Simulation summary

formula  symmetry  system  method  density of states N(E) averaged over approximately E$_{F}$ ± 0.2 eV [states/eV per atom]  DOS spin polarization near E$_{F}$ [%]  highest spin magnetic moment among all atomic sites [μ_B]  magnetocrystalline anisotropy per atom (positive favours an easy axis over an easy plane) [meV/atom]  K$_{u}$ [MJ/m³]  orbital part of the moment on the most strongly magnetic element [μ_B]
Fe-Ni-Zn-Sn compound FeNi$_{4}$Zn$_{2}$Sn  P4/mmm, #123  using the FeIr$_{4}$Zn$_{2}$Sn cell parameters  DFT-PBEsol  0.882  -39.58  2.988  0.023  0.256  0.075